First-principles data

With HSE06, we obtain for cubic double perovskite Ba2ErTaO6 (remark: doubtful: the run may have ended in a false, metastable or unconverged electronic or spin state) a density of states N(E) averaged over approximately EF ± 0.2 eV of 0.812 states/eV per atom and a spin polarization around the Fermi energy of -100 %. Calculations on Zr2GaSb3 [P-4m2] (+2.4% shear strain between [100] and [001]) with HISS+SOC yield a density of states N(E) averaged over approximately EF ± 0.2 eV of 0.285 states/eV per atom, a strain energy Es of 3.000 meV/atom and a shear stress σs of 1.715 GPa. With AM05, we obtain for hexagonal intermetallic Ag2Cu [P6_3/mmc, #194] a density of states N(E) averaged over approximately EF ± 0.2 eV of 0.275 states/eV per atom. Calculations on hexagonal titanium silver nitride (Ti3AgN) [P6_3/mmc, #194] with r2SCAN yield a density of states N(E) averaged over approximately EF ± 0.2 eV of 0.799 states/eV per atom. Calculations on Al4AsSbBi2 [P2/m] (at 1 GPa) with N12 yield a density of states N(E) averaged over approximately EF ± 0.2 eV of 0.402 states/eV per atom. Calculations on tetragonal intermetallic Ag2Au [I4/mmm, #139] (+3% biaxial strain in the (001) plane, other dimensions held) with HSE06 yield a density of states N(E) averaged over approximately EF ± 0.2 eV of 0.225 states/eV per atom, a mean carrier speed at the Fermi energy of 13.07 10⁵ m/s, a strain energy Es of 20.25 meV/atom and an average in-plane stress (σxx + σyy)/2 (tensile > 0) of 5.666 GPa. With r2SCAN, we obtain for tetragonal Ba2CuO2F2 [I4/mmm, #139] a density of states N(E) averaged over approximately EF ± 0.2 eV of 0.105 states/eV per atom. Calculations on orthorhombic intermetallic Nb2Pd2LiAg [Amm2, #38] (on the lattice of Zr2Pd2LiAg) with BEEF-vdW yield a density of states N(E) averaged over approximately EF ± 0.2 eV of 0.895 states/eV per atom. With r2SCAN+D3(BJ)-ATM+SOC, we obtain for trigonal Hf2TiSe4Te2 [P3m1, #156] (+6.75% shear strain between [11-20] and [0001]) a density of states N(E) averaged over approximately EF ± 0.2 eV of 0.218 states/eV per atom, a strain energy Es of 3.708 meV/atom and a shear stress σs of 0.653 GPa. Calculations on SrMgZrPt2 [I-4m2] with HSE06 yield a density of states N(E) averaged over approximately EF ± 0.2 eV of 0.602 states/eV per atom, a G_Hill of 27.09 GPa, a VRH Young's modulus of 73.62 GPa, a c11 of 119.5 GPa, a c12 of 64.62 GPa and a c13 of 69.11 GPa. Calculations on orthorhombic tantalum niobium molybdenum phosphide (Ta2NbMoP4) [Pmm2, #25] with SCAN yield a density of states N(E) averaged over approximately EF ± 0.2 eV of 0.344 states/eV per atom. With rev-vdW-DF2, we obtain for TiMoS2Te2 [P3m1] a density of states N(E) averaged over approximately EF ± 0.2 eV of 0.384 states/eV per atom. With r2SCAN, we obtain for rhombohedral intermetallic Sc2CuAl3 [R-3m, #166] a density of states N(E) averaged over approximately EF ± 0.2 eV of 0.695 states/eV per atom, an unscreened plasma energy averaged over polarisation directions of 4.788 eV, an in-plane Drude plasma frequency of 4.634 eV, an ωp ∥ c of 5.083 eV, a directionally averaged resistivity–mean free path product of 11.02 10⁻¹⁶ Ω m² and a ρ0λ within the basal plane of 11.98 10⁻¹⁶ Ω m². With HSE06, we obtain for orthorhombic ordered Hf0.5Ti0.5Ge2 [Amm2, #38] (+2.4% biaxial strain in the (001) plane) a density of states N(E) averaged over approximately EF ± 0.2 eV of 0.252 states/eV per atom, a strain energy Es of 14.64 meV/atom and an average in-plane stress (σxx + σyy)/2 (tensile > 0) of 5.589 GPa. With vdW-DF3-opt1, we obtain for trigonal intermetallic IrPt2Al2 [P-3m1, #164] a density of states N(E) averaged over approximately EF ± 0.2 eV of 0.246 states/eV per atom. Calculations on B2 MgLa [Pm-3m, #221] with r2SCAN yield a density of states N(E) averaged over approximately EF ± 0.2 eV of 1.032 states/eV per atom, a mean carrier speed at the Fermi energy of 3.534 10⁵ m/s, an unscreened plasma energy averaged over polarisation directions of 3.589 eV and a directionally averaged resistivity–mean free path product of 15.94 10⁻¹⁶ Ω m². Calculations on tetragonal intermetallic Ba2MgAl7 [P-4m2, #115] (on the lattice of Ba2ZnAl7) with HSE06 (remark: doubtful) yield a density of states N(E) averaged over approximately EF ± 0.2 eV of 0.223 states/eV per atom. Calculations on tetragonal titanium niobium gallium arsenide (TiNbGa2As2) [P4mm, #99] with HISS yield a density of states N(E) averaged over approximately EF ± 0.2 eV of 0.320 states/eV per atom. Calculations on Ca2La4Sn2ON [I4/mmm] with optB86b-vdW yield a density of states N(E) averaged over approximately EF ± 0.2 eV of 0.692 states/eV per atom. With PBEsol, we obtain for KErTe2 [R-3m] (remark: doubtful) a density of states N(E) averaged over approximately EF ± 0.2 eV of 1.667 states/eV per atom. With LDA, we obtain for trigonal TaTi2SiC4 [P3m1, #156] a density of states N(E) averaged over approximately EF ± 0.2 eV of 0.301 states/eV per atom. Calculations on tetragonal intermetallic AuLi [I4_1/amd, #141] with r2SCAN+D3(BJ)-ATM yield a density of states N(E) averaged over approximately EF ± 0.2 eV of 0.260 states/eV per atom and a mean carrier speed at the Fermi energy of 9.219 10⁵ m/s. Calculations on V6In2N [Fm-3m] with HISS yield a density of states N(E) averaged over approximately EF ± 0.2 eV of 0.619 states/eV per atom. With r2SCAN+rVV10, we obtain for trigonal SnTaS3Se [P3m1, #156] a density of states N(E) averaged over approximately EF ± 0.2 eV of 0.343 states/eV per atom.